Simulation summary

Formula & System & Theory & Remark & Et − Ev (+1/0), Si [eV] & Ec − E(+1/0), Si [eV] & Trap energy ET − EV for the +1/0 transition, with respect to the a-SiO2 valence band [eV] & Trap level (+1/0) below EC of a-SiO2 [eV] \\
\hline
Si dangling bond (backed by three Si) near the interface of SiO2 on Si(001) under 1.5% biaxial compression & 0.9 Å into the Si from interface 2 & HSE06 & one site in one model; one charge is only metastable; this method failed its lab check & -0.22 & 1.17 & 3.95 & 3.52 \\